Computed values

r2SCAN run on Ni3Ag3In2 (Pm, No. 6) (remark: doubtful: it includes the strain energy of another functional's geometry) finished: ΔH_f = 0.07 eV/atom
PBE run on ordered Ge2.5Si0.5N4 (R-3m, No. 166), +2.25% (11-20) biaxial strain, out-of-plane dimension fixed (remark: doubtful) finished: directionally averaged hole effective mass (harmonic mean) = 0.802 m₀, ΔE vs. the undeformed cell = 16.66 meV atom⁻¹
PBEsol+D3(BJ) run on γ-copper monobromide finished: directionally averaged hole effective mass (harmonic mean) = 0.370 m₀ [lab value: hole mass 1.4 m_e (weighted average)]
r2SCAN run on ThCr2Si2-type SrPd2Sb2, (001) biaxial strain, ε = +1.5% finished: mean density of states in a window of roughly ±0.2 eV centred on E_F = 0.356 states/eV per atom
RPBE run on ordered In0.5Ga0.5N (Cm, No. 8) finished: electron effective mass m* = 0.06 m₀
PBEsol run on NbMo3 (Cmmm, No. 65) finished: average volume per atom = 15.8 Å³ per atom
PBE+U run on Eu2PtCu2Si5 (Ibam, No. 72) finished: ΔH_f = -0.48 eV/atom
PBEsol run on GaAl2N3 (P3m1, No. 156) finished: unit-cell edge length a = 3.124 angstrom, cell length c = 7.650 angstrom, density ρ = 4.256 g/cm3, average nearest-neighbor distance = 1.901 angstrom, distance from nitrogen to the closest atom in its first coordination shell = 1.887 angstrom, distance from N to its farthest first-shell neighbor = 1.955 angstrom